Formula, Space group, System, Theory, Remark, Surface energy [J/m²]
(100)-oriented WTiO4 surface, "Imm2, No. 44", 4.0 Å film, DFT-r2SCAN, doubtful: it includes the strain energy of another functional's geometry, 0.49